Computed values

hydroxylated α-cristobalite SiO$_2$(101) (single silanols, 4.9 OH/nm²), band of the torsion of CH3 bonded to N (mixed with the skeletal bend at Hf bonded to three N and O; rock of CH3 bonded to N; 2 modes per cell) at the reacting site after the step Zn-O-H* + Hf(NMe2)4 → Zn-O-Hf(NMe2)3* + HNMe2 (earlier: ZnMe2 binds at O-H and loses Me as CH4, then H2O replaces the grafted group's Me with OH, releasing CH4), 1.6 nm² cell by GGA-PBEsol (remark: such values missed their lab check in r2SCAN+rVV10; the product may have lower forms) -> harmonic vibrational frequency (intensity-weighted average) 299 cm^-1
Si(100)-(2×1) with the dangling bond of each dimer atom saturated by H, gain peak (mostly the O-C stretch of CH3 bonded to O) in the infrared difference spectrum (after less before, reacting groups only, field normal to the surface, 20 cm-1 line width) of the step Si-H* + SiPh(OMe)3 → Si-SiPh(OMe)2* + MeOH, 1.2 nm² cell by r2SCAN+rVV10 (remark: the product may have lower forms) -> vibrational frequency in the harmonic approximation 1082 cm^-1
zinc-blende GaAs in F-43m, Se on As's site next to interstitial H, charge 0, C3v symmetry, local vibrational mode: the 2nd highest of 2, a bend or wag of H across its bond to Ga, 2-fold degenerate by RPBE at r2SCAN's lattice -> harmonic wavenumber for a supercell of 64 lattice sites with single-k-point sampling 692 cm^-1
β-Si3N4(0001) with 6.0 NH2 and 6.0 NH per nm², band of the Hf-N stretch of NH2 bonded to Hf (the lower in wavenumber of 2 such; one mode per cell) at the reacting site before the step N-HfCl(NH2)2* + NH3 → N-Hf(NH2)3* + HCl (earlier: HfCl4 binds at N-H and loses Cl as HCl, then NH3 replaces the grafted group's Cl with NH2, releasing HCl (twice)), 1.5 nm² cell by GGA-PBEsol (remark: such values missed their lab check in r2SCAN+rVV10; less sure, as it couples to atoms that were held) -> vibrational frequency in the harmonic approximation 470 cm^-1